The initial uptake of MoCl5 after the inhibitor acetylacetone (enol) (100 Pa; a full layer wherever it stays) on uncovered Mo(110) compared with a NH₂/NH₃ (3:1)-terminated AlN(0001) surface, one group per top Al atom (precursor pressure at the surface 10 Pa) was studied in transition-state theory on rev-vdW-DF2//r²SCAN+rVV10 (no better than guessing on published processes) (remark: this method missed its lab check on sticking probabilities; first steps on ideal surfaces, not a film's selectivity; the limits are for a further step that takes 1 s or no time; this approach missed its lab check on selectivity; uptake on AlN may be too low; uptake on Mo(110) is rough), where its lower bound on log10(r_uptake on Mo(110) / r_uptake on AlN) at 250 °C equals -3.3, its lower bound on log10(r_uptake on Mo(110) / r_uptake on AlN) at 400 °C equals -5.5, its lower bound on log10(r_uptake on Mo(110) / r_uptake on AlN) at 550 °C equals -6.9, its log10(uptake rate on Mo(110) / uptake rate on AlN) at 250 °C, upper limit equals 4.6, its log10(uptake rate on Mo(110) / uptake rate on AlN) at 400 °C, upper limit equals 1.0 and its log10(uptake rate on Mo(110) / uptake rate on AlN) at 550 °C, upper limit equals 0.8.